First-principles data

| formula | case | functional | remark | energy of the 5th of 5 peaks in the oxygen K-edge X-ray absorption spectrum [eV] |
|---|---|---|---|---|
| InGaZnO4 (amorphous) | O atom (neighbours Ga at 1.81 Å (which has 4 O), Zn at 1.96 Å (4 O), Zn at 1.96 Å (4 O); 2.81 Å from the defect) at an O vacancy (charge 0; the missing O was bonded to 1 In, 1 Ga and 2 Zn; nearest metals In at 1.7 Å, Ga at 1.7 Å, Zn at 2.4 Å, Zn at 2.8 Å and In at 3.6 Å), spectral broadening 1 eV, measured ZnO peak used as the energy calibration standard | LAK with a full core hole on r²SCAN geometries | such values missed their lab check; a learned potential made the glass | 544.8 |